Calculated properties

Sc₂Pd₃Sn₂ in #160 by PET-OMat-S (machine-learned potential) → bulk modulus 102 GPa
Mo3S2Se4 in Cm by MACE-MPA-0+D3(BJ) (machine-learned potential) → bulk modulus 74 GPa
Pd₆AuIn₈ in #148 by PET-OMat-S (machine-learned potential) → bulk modulus 91 GPa
BaSrLaFeO₆ in #216 by MACE-MPA-0 (machine-learned potential) (remark: not the ground state) → bulk modulus 110 GPa